Simulation summary

transition-state theory on rev-vdW-DF2//r²SCAN+rVV10 gives tricarbonyl(trimethylenemethane)ruthenium adsorbed on a full inhibitor layer of aniline (bound by aniline → aniline*; 3.3 per nm²) on amorphous HfO2 surface with 6.7 F atoms per nm² (surface cell area 1.19 nm²) (remark: not checked against measurements; one patch of a glass that a learned potential made; the slab has a lower form; with estimated vibrations) a log10 of the rate constant of molecular desorption in s⁻¹ (150 °C) of 12.7.